| crystal | space group | system | functional | remark | formation energy [eV/atom] |
|---|---|---|---|---|---|
| Pt<sub>3</sub>TeS<sub>5</sub> | Cm | freestanding sheet, 1L | rVV10 | - | -0.31 |
| GeAs<sub>5</sub> | C2/m | - | RPA@r2SCAN | doubtful: it includes the strain energy of another functional's geometry | 0.17 |